Simulation summary

We ran r²SCAN with semicore states on an In atom (bonded to 5 O at 2.05 to 2.18 Å) in amorphous In-Zn-O with In:Zn = 5:1 (no defects, quench #2) (remark: such values missed their lab check, which had only other elements; a learned potential made the glass) and found that its ¹¹⁵In NQCC (C_Q) is 218 MHz.

When an In atom (bonded to 6 O; 3.56 Å from the defect) at an O vacancy (charge 0; the missing O was bonded to 3 In; nearest metals In at 1.6 Å, In at 2.0 Å, In at 2.3 Å, In at 3.6 Å and In at 3.6 Å) in amorphous In-Zn-O with In:Zn = 2:1 is calculated with r2SCAN meta-GGA (remark: such values missed their lab check, which had only other elements; a learned potential made the glass; it may ionize in a larger cell), the ¹¹⁵In NQCC (C_Q) is -323 MHz and the quadrupolar asymmetry is 0.11.

We ran r2SCAN meta-GGA on an In atom (bonded to 4 O; to 5 O without the defect; 3.74 Å from the defect) at an O vacancy (charge +2; the missing O was bonded to 2 In, 1 Ga and 1 Zn; nearest metals Zn at 2.0 Å, In at 2.3 Å, In at 2.4 Å, Ga at 2.5 Å and Ga at 2.7 Å) in amorphous In-Ga-Zn oxide (In:Ga:Zn = 4:2:3) (remark: such values missed their lab check, which had only other elements; a learned potential made the glass) and found that its ¹¹⁵In NQCC (C_Q) is 174 MHz and its quadrupolar asymmetry is 0.67.

We ran LAK on r²SCAN geometries on an In atom (bonded to 5 O at 2.08 to 2.14 Å) in amorphous In-Zn-O with In:Zn = 1:1 (no defects, quench #1) (remark: such values missed their lab check, which had only other elements; a learned potential made the glass) and found that its ¹¹⁵In NQCC (C_Q) is 151 MHz.

We ran r2SCAN meta-GGA on an In atom (bonded to 5 O at 2.11 to 2.22 Å) in a-InGaZnO₄ (low density, 5.24 g/cc) (no defects, quench #1) (remark: such values missed their lab check, which had only other elements; a learned potential made the glass) and found that its ¹¹⁵In NQCC (C_Q) is 207 MHz and its quadrupolar asymmetry is 0.22.

We ran LAK on r²SCAN geometries on an In atom (bonded to 6 O at 2.08 to 2.46 Å) in am-In₂O₃ (no defects, quench #2) (remark: such values missed their lab check, which had only other elements; a learned potential made the glass) and found that its ¹¹⁵In NQCC (C_Q) is 171 MHz.

We ran LAK on r²SCAN geometries on an In atom (bonded to 6 O; 3.71 Å from the defect) at an O vacancy (charge 0; the missing O was bonded to 2 In, 1 Ga and 1 Zn; nearest metals In at 1.4 Å, Ga at 1.7 Å, Zn at 2.5 Å, In at 2.5 Å and In at 3.7 Å) in amorphous indium gallium zinc oxide with an atomic ratio of In:Ga:Zn = 3:1:1 (remark: such values missed their lab check, which had only other elements; a learned potential made the glass) and found that its ¹¹⁵In NQCC (C_Q) is -209 MHz.

When an In atom (bonded to 6 O; 2.28 Å from the defect) at an O vacancy holding one H (charge -1; as H on metal; the missing O was bonded to 2 In and 2 Zn; nearest metals Zn at 1.8 Å, In at 2.0 Å, In at 2.3 Å, Zn at 2.4 Å and Zn at 3.3 Å) in amorphous In-Zn oxide (In:Zn = 1:3) is calculated with LAK on r²SCAN geometries (remark: such values missed their lab check, which had only other elements; a learned potential made the glass; it may ionize in a larger cell; metals trap two of the electrons, and in HSE06 such forms are almost never as stable as charge +1), the ¹¹⁵In NQCC (C_Q) is 209 MHz.

We ran HSE06 on r²SCAN geometries on an In atom (bonded to 5 O; 3.61 Å from the defect) at interstitial H (charge +1; as a hydroxyl; nearest metals In at 2.6 Å, In at 2.7 Å, In at 2.7 Å, Ga at 2.9 Å and In at 3.0 Å) in amorphous In-Ga-Zn oxide (In:Ga:Zn = 10:1:1) (remark: such values missed their lab check, which had only other elements; a learned potential made the glass) and found that its ¹¹⁵In NQCC (C_Q) is 245 MHz.

We ran r2SCAN meta-GGA on an In atom (bonded to 4 O at 2.06 to 2.13 Å) in amorphous indium gallium zinc oxide with an atomic ratio of In:Ga:Zn = 3:1:2 (no defects, quench #2) (remark: such values missed their lab check, which had only other elements; a learned potential made the glass) and found that its ¹¹⁵In NQCC (C_Q) is -208 MHz and its quadrupolar asymmetry is 0.51.

We ran HSE06 on r²SCAN geometries on an In atom (bonded to 6 O; 2.87 Å from the defect) at interstitial H (charge +1; as a hydroxyl; nearest metals In at 2.6 Å, Ga at 2.6 Å, In at 2.6 Å, Ga at 2.6 Å and In at 2.9 Å) in amorphous indium gallium zinc oxide with an atomic ratio of In:Ga:Zn = 2:1:1 (remark: such values missed their lab check, which had only other elements; a learned potential made the glass; includes a lasting rearrangement of the glass) and found that its ¹¹⁵In NQCC (C_Q) is -163 MHz.

When an In atom (bonded to 5 O at 2.08 to 2.21 Å) in amorphous In-Ga-O with In:Ga = 1:2 (no defects, quench #2) is calculated with r²SCAN with semicore states (remark: such values missed their lab check, which had only other elements; a learned potential made the glass; the sign means little, as η is near 1), the ¹¹⁵In NQCC (C_Q) is 228 MHz.